CrCl5(H2O)²⁻ (aq), octahedral, quartet | ωB97M-V/SMD//B3LYP-D4 with no outer waters | Cr charge in Knizia's intrinsic atomic orbital scheme: 1.21 e | average net charge per Cl ligand from IAO population analysis: -0.67 e | net charge on the water ligand from IAO population analysis: 0.12 e | q_IAO(most positive H): 0.420 e | Nα − Nβ on Cr: 3.01
[Cr(NO3)(H2O)5]²⁺ dissolved in water, octahedral, quartet, ligand bound by 1 O; ligand, in any protonation state: nitrate | ωB97M-V/SMD//B3LYP-D4 with no outer waters | Cr charge in Knizia's intrinsic atomic orbital scheme: 1.61 e | sum of IAO partial charges over the atoms of the NO3 ligand: -0.66 e | average IAO charge per water ligand: 0.21 e | q_IAO(most positive H): 0.455 e | Nα − Nβ on Cr: 2.94
CrCl4(OH)(H2O)²⁻ (aq), octahedral, quartet | ωB97M-V/SMD//B3LYP-D4 with no outer waters | Cr charge in Knizia's intrinsic atomic orbital scheme: 1.28 e | average net charge per Cl ligand from IAO population analysis: -0.69 e | net charge on the water ligand from IAO population analysis: 0.11 e | IAO partial charge of the OH ligand: -0.63 e | q_IAO(most positive H): 0.419 e | Nα − Nβ on Cr: 2.97
[Cr(C2H3O2)(H2O)5]²⁺ dissolved in water, octahedral, quartet, ligand bound by 1 carboxyl O; ligand, in any protonation state: acetate | ωB97M-V/SMD//B3LYP-D4 with no outer waters | Cr charge in Knizia's intrinsic atomic orbital scheme: 1.59 e | intrinsic atomic orbital charge on the acetate ligand: -0.53 e | average IAO charge per water ligand: 0.19 e | q_IAO(most positive H): 0.452 e | Nα − Nβ on Cr: 2.94